Calculated properties

Calculations on defect complex V_O + 2 H near the heterointerface of an amorphous La2O3 film on amorphous HfO2 (0.5 Å into the amorphous HfO2 from interface 1) with r²SCAN (remark: one site in one model; shallow levels aren't counted; the passivant doesn't stay bonded at the defect; includes a wider rearrangement of the stack; its depth differs with its charge) yield a lowest-formation-energy charge state with the Fermi level at the valence band edge of amorphous La2O3 of 4 e and a stable charge state at the CBM of amorphous La2O3 of -2 e.

With r²SCAN, we obtain for V_O with added H near the a-La2O3/a-SiO2 interface (1.8 Å into the amorphous La2O3 from interface 1) (remark: one site in one model; shallow levels aren't counted; the passivant doesn't stay bonded at the defect; includes a wider rearrangement of the stack) a lowest-formation-energy charge state with the Fermi level at the valence band edge of amorphous La2O3 of 3 e and a stable charge state at the CBM of amorphous La2O3 of -1 e.